Task: estimate the LAK result for Nb₂Ta (space group Fmmm) (-1.6% biaxial strain in the (001) plane).
Answer: calculated band gap 0.0 eV

Q: What does WC give for BHf₂O (space group R3̄m) (on the lattice of Hf2CO)?
A: The calculated band gap is 0.0 eV.

Q: What does HSE06@PBE give for O₅WZr (space group Pmm2) (at 20 GPa)?
A: The calculated band gap is 2.2 eV.

Q: What does GW (G₀W₀@PBE) give for LiRbS (space group P6₃/mmc)?
A: The calculated band gap is 4.2 eV.

Q: What does GGA-PBEsol give for CuOsZr₂ (space group P4/mmm) (+1.6% uniaxial strain along [110], other dimensions held)?
A: The calculated band gap is 0.0 eV.

Q: What does WC give for BaO₆SrZr₂ (space group Fm3̄m)?
A: The calculated band gap is 3.1 eV.

Q: What does PBE0+D4 give for AlAs₄Ga₃ (space group P4̄m2) (+2% biaxial strain in the (001) plane, other dimensions held)?
A: The calculated band gap is 1.8 eV.
When Ga0.75Al0.25As (alloy, F-43m) is measured, the band gap is 1.81 eV (film, 300 K, direct, reflectivity).

Q: What does r²SCAN give for Cl₂InN₂V (space group Cm) (-3% biaxial strain in the (100) plane)?
A: The calculated band gap is 1.6 eV.

Q: What does HSE give for Al₄AsSb₃ (space group Amm2)?
A: The calculated band gap is 1.0 eV.

Task: estimate the HSE06@PBE result for MgPbSSe (space group R3m) (at 6 GPa) (remark: doubtful: the step to a band edge, which was taken from another method's bands, may not hold here).
Answer: calculated band gap 2.1 eV

Task: estimate the revTPSS result for As₄In₅P (space group I4̄m2) (-1.5% uniaxial strain along [110]).
Answer: calculated band gap 0.0 eV

Q: What does LDA give for InN₃ScY (space group P3m1) (-1% uniaxial strain along [0001])?
A: The calculated band gap is 1.1 eV.

Q: What does HSE06@PBE give for AlInO₃ (space group R32)?
A: The calculated band gap is 4.2 eV.

Task: estimate the HSE06@PBE result for hafnium zirconate (space group Pmmn) (at 8 GPa).
Answer: calculated band gap 6.2 eV

Task: estimate the GGA-PBE result for Hf₂N₅Zr₃ (space group R3̄m) (+1% uniaxial strain along [010]).
Answer: calculated band gap 0.0 eV

Q: What does HSE give for AlN₂Sc (space group P3m1) (+2.4% uniaxial strain along [11-20])?
A: The calculated band gap is 4.3 eV.

Q: What does PBE0@PBE give for a 2D sheet of HfPtS₂Se₂ (+1.6% biaxial strain in its plane)?
A: The calculated band gap is 2.0 eV.

Q: What does HSE06@PBE give for AlLa₅O₉ (space group P3m1)?
A: The calculated band gap is 3.9 eV.

Q: What does HSE06@PBE give for O₆Si₂Sn (space group C2) (-1.5% biaxial strain in the (001) plane)?
A: The calculated band gap is 5.2 eV.

Task: estimate the GGA-PBEsol result for AgCdMgSn (space group F4̄3m).
Answer: calculated band gap 0.0 eV

Task: estimate the HSE06@PBE result for boron nitride (space group P6₃/mmc) (+1% biaxial strain in the (0001) plane).
Answer: calculated band gap 4.8 eV
When unstrained BN (hexagonal, P63/mmc) is measured, the band gap is 5.95 eV.

Task: estimate the GGA-PBE result for Ta2TiCN2 (space group Pm).
Answer: calculated band gap 0.0 eV

Q: What does PBE+U give for alpha-NaO₂V (+3% biaxial strain in the (001) plane, other dimensions held) (remark: not the ground state)?
A: The calculated band gap is 2.2 eV.

Q: What does HSE give for CdSe (space group F-43m) (on the lattice of CdS)?
A: The calculated band gap is 1.5 eV.
When unstrained CdSe (sphalerite, F-43m) is measured, the band gap is 1.7 eV (300 K, direct).

Task: estimate the HSE result for S₄TiZr (space group P3m1) (+0.75% uniaxial strain along [11-20]).
Answer: calculated band gap 1.0 eV

Q: What does r²SCAN give for 4H-SiC (space group P63mc)?
A: The calculated band gap is 2.6 eV.
When SiC (P63mc) is measured, the band gap is 3.26 eV (4H, below 5 K).

Q: What does HSE03 give for tin(IV) oxide (space group P3₂21)?
A: The calculated band gap is 3.1 eV.
Measurements on SnO2 (P42/mnm) find a band gap of 3.6 eV (n-type).

Q: What does HSE06@PBE give for Mg2OsH6 (space group Fm-3m) (+1% biaxial strain in the (111) plane)?
A: The calculated band gap is 4.6 eV.

Task: estimate the PBE+D4 result for chalcopyrite copper indium ditelluride (+2.25% biaxial strain in the (110) plane).
Answer: calculated band gap 0.0 eV
Experimentally, unstrained CuInTe2 (chalcopyrite, I-42d) has a band gap of 0.95 eV (298 K).

Task: estimate the GGA-PBEsol result for Mg₂O₇Zn₅ (space group R3m) (at 8 GPa).
Answer: calculated band gap 1.0 eV

Q: What does PBE0@PBE give for Si2GeO6 (space group C222) (+2% uniaxial strain along [100], other dimensions held)?
A: The calculated band gap is 7.2 eV.

Task: estimate the GGA-PBEsol result for CoGePtSi (space group P2₁/m).
Answer: calculated band gap 0.0 eV